{"formula": "Ag2SiTe3", "sg": "Cmc21", "case": "(010) surface, 3.8 Å film", "xc": "DFT-HSE06", "EA [eV]": 3.61}
{"formula": "Ca₂Pt₂Cd(010) surface", "sg": "Immm, no. 71", "case": "5.8 Å film", "xc": "DFT-HSE06", "remark": "doubtful: it includes the strain energy of another functional's geometry", "surface energy σ [J/m2]": 1.00}